According to r2SCAN, one N atom replacing one O atom in amorphous In-Ga-Zn oxide (In:Ga:Zn atomic ratio 5:1:6) (O site originally coordinated by four Zn atoms at 1.91, 1.93, 1.94 and 1.98 Å) (remark: a learned potential made the glass; not checked against measurements, and a related check on crystals missed; one site in one model) has an O-vacancy filling reaction energy vs. ½N2 (q_empty = 0, q_filled = -1, EF at CBM, favorable below zero) of 0.90 eV and an O-vacancy filling reaction energy vs. ½N2 (q_empty = +2, q_filled = -1, EF at CBM, favorable below zero) of 1.20 eV. At the r2SCAN level, off-center Cl_Ni in cubic Ni3Si (Pm-3m, No. 221) (remark: not checked against measurements) shows a formation energy relative to the most stable Cl site in the extreme Ni-rich limit, where a native defect has zero formation energy of 1.83 eV, a formation energy relative to the most stable Cl site in the extreme Si-rich limit, where a native defect has zero formation energy of 0.00 eV and a formation energy relative to the most stable Cl site, at the midpoint of the chemical potential range of 0.78 eV. At the HSE06 on r2SCAN+rVV10 geometries level, w-AlN with a 180° domain wall on (31-40) (IDB* wall with one kink per 3.5 unit cells, moving by kink propagation) (remark: not checked against measurements; small changes of the gap are unreliable) shows a calculated E_gap (of a single domain, on the supercell's k-mesh) of 5.6 eV, a calculated E_gap (with the walls, on the supercell's k-mesh) of 5.5 eV, a VBM shift relative to a single domain of 0.10 eV and a conduction band offset relative to a single domain of -0.02 eV. According to PBEsol on HSE06 geometries, a vacancy of C in C (Fd-3m) (charge -1, spin 3/2, about Td symmetry, nucleus: C with 4 C at 1.50 to 1.55 Å, 1.5 Å from the atom with the most spin, mean of 12 alike) has an isotropic ¹³C hyperfine coupling constant of -4.35 MHz, an anisotropic ¹³C HFC A_aniso (A∥ = A_iso + 2A_aniso) of 0.79 MHz and an atomic spin population (Voronoi partitioning) of 0.008 electrons. At the RPBE + harmonic transition-state theory on rescaled rev-vdW-DF2 geometries and vibrations level, inward diffusion of O at the Al-terminated Al3Ti(110) surface (the most weakly bound atom of an adsorbed layer of 10.0 O atoms/nm² (7 per cell), with the others left on the surface, from its most stable site on the surface to that up to 2.15 Å deep) (remark: not checked against measurements; the layer reconstructs the surface, and other reconstructions may be lower; metastable, as a structure with one of the layer's atoms under the surface lies lower; rough, as the saddle is mainly a motion of other atoms) shows a log₁₀ k (T = 200 °C, k in s⁻¹) of 3.8, a log₁₀ k (T = 300 °C, k in s⁻¹) of 5.4 and a log₁₀ k (T = 400 °C, k in s⁻¹) of 6.6. At the PBEsol on r2SCAN geometries level, W diffusing by the vacancy mechanism in cubic HfN (Fm-3m, No. 225) (substituting for Hf, as a complex with a vacant Hf site) (remark: not checked against measurements) shows a solute–vacancy binding energy (positive = attractive) of 0.19 eV. At the harmonic transition-state theory on optB88-vdW//rev-vdW-DF2 level, the reaction SiClCH3* → SiCH3* + Cl* on Cu(111) (remark: the same calculation in rev-vdW-DF2 missed its lab check on barriers) shows a decadic logarithm of the forward rate coefficient in s⁻¹ at 200 °C of 9.1, a decadic logarithm of the forward rate coefficient in s⁻¹ at 300 °C of 9.7, a decadic logarithm of the forward rate coefficient in s⁻¹ at 400 °C of 10.1 and a log10(k_rev/s⁻¹) at 300 °C, per site at unit coverages of 9.8. At the r2SCAN-D4//PBE0-D3(BJ) level, the gas-phase reaction Si(CH3)3(N(CH3)2) → Si(CH2)(CH3)(N(CH3)2) + CH4 (remark: the same calculation in ωB97M-V missed its lab check on main-group barriers) shows a transition-state enthalpy relative to reactants at 298 K, one step of 327.7 kJ/mol. According to HSE06 on r2SCAN geometries, an O atom (bonded to 2 In and 1 Ga; 2.78 Å from the defect) at an O vacancy holding two H (charge 0; as two H on metals; the missing O was bonded to 3 In and 1 Zn; nearest metals In at 2.1 Å, In at 2.2 Å, Zn at 2.3 Å, In at 3.1 Å and In at 3.2 Å) in amorphous indium gallium zinc oxide with an atomic ratio of In:Ga:Zn = 10:1:1 (remark: such values missed their lab check; a learned potential made the glass) has a C_Q (e²qQ/h) of ¹⁷O of 4.71 MHz. According to r2SCAN+rVV10, polar Pca2₁ Hf0.5Zr0.5O2 containing Y on 12.5% of cation sites together with compensating O-site vacancies on 3.12% of O sites ((001)-oriented film at +2% biaxial strain, single Hf14Zr14Y4O62 special quasirandom structure) has a cell volume per cation of 35.16 Å^3, an average anion off-centring along the polar direction, relative to the fluorite sites of 0.230 Å and an average biaxial film stress σf (compressive negative) of 7.6 GPa. At the HSE06 ΔSCF on r2SCAN+rVV10 geometries level, an I atom (in H2HfI2N; bonded to Hf; one of 2 alike) of the adsorbed product of the step O-HfI3* + NH3 → O-HfI2(NH2)* + HI (earlier: HfI4 binds at O-H and loses I as HI) on SiO2(101) (α-cristobalite, single SiOH: 4.9 nm⁻²) (areal coverage of 0.61 per square nanometer) (remark: its lab check passed, but had no case like this; the product may have lower forms) shows a BE(I 3d5/2) relative to E_vac of the surface prior to adsorption (single-line experimental calibration) of 625.33 eV. At the B2GP-PLYP-D3(BJ)//ωB97X-D3(BJ) level, the gas-phase dissociation NbEtF4 → NbEtF3 + F (remark: not checked against measurements) shows a ΔE_diss(0 K) of 5.38 eV. At the ωB97M-V//ωB97X-D3(BJ) level, the gas-phase dissociative ionization e⁻ + ZrF2(NMe2) → ZrF2 + NMe2⁺ + 2 e⁻ (remark: not checked against measurements; a ground state's spin is unsure; the ion is taken intact, though it has a lower isomer) shows a 0 K thermochemical limit for the reaction of 12.94 eV. At the r2SCAN level, a regular Si-O bond near the interface of SiO2 on Si0.75Ge0.25(001) strained to Si (0.6 Å into the Si0.75Ge0.25 from interface 1, total charge 0, reaction: Si-O + H2O → Si-OH + H-O) (remark: one path at one site in one model; not checked against measurements) shows a forward reaction barrier of 1.64 eV. At the PBEsol + Kubo-Greenwood level, amorphous Ru65Al35 (melt-quenched, atoms at rest) (remark: the same calculation in r2SCAN missed its lab check on glasses; a learned potential made the glass) shows a residual resistivity ρ0 of 150 μΩ·cm. At the LDA level, polar Pca2₁ ZrO2 containing Gd on 6.25% of cation sites together with compensating O-site vacancies on 1.56% of O sites ((001) layer under equibiaxial strain of +1%, one Zr30Gd2O63 special quasi-random cell, domain-wall-free switching through Pbcm with oxygen displaced across the cation layers) (remark: not checked against measurements) shows a ferroelectric switching barrier of 145.0 meV per formula unit, an energy difference between the reversed and initial states at fixed dopant positions of 13.8 meV per formula unit and a Ps along c (ΔP/2) of 67.8 μC/cm².